orthorhombic NbRhCo2Ni2 (#44) by PBEsol+SOC -> net spin moment 0.56 μB/atom
Mn5SbAs4 (Immm) by HSE06 -> net spin moment 2.02 μB/atom
rhombohedral Y2CrN (#166), -1.5% equibiaxial strain in (0001) by MS-B86bl -> net spin moment 0.81 μB/atom
hexagonal CsGdO2 (#194) by RS-DDH -> net spin moment 1.75 μB/atom
tetragonal VTiTaO6 (#102) by r2SCAN -> net spin moment 0.22 μB/atom
FeInF6 (R-3) by r2SCAN (remark: not the ground state) -> net spin moment 0.62 μB/atom
tetragonal CrCo4 (#87) by LDA (remark: doubtful) -> net spin moment 0.70 μB/atom
CrFe4Co (F-43m) by r2SCAN -> net spin moment 2.55 μB/atom
hexagonal Sc3Co (#194), keeping the Sc3Sn lattice by r2SCAN (remark: doubtful: the run may have ended in a false, metastable or unconverged electronic or spin state) -> net spin moment 0.58 μB/atom
tetragonal Hf4CoAg (#123) by LDA -> net spin moment 0.03 μB/atom
triclinic LiOsCl6 (#2) by optPBE-vdW -> net spin moment 0.00 μB/atom
TiGe (P-6m2), on the lattice of SnGe by PBEsol -> net spin moment 0.25 μB/atom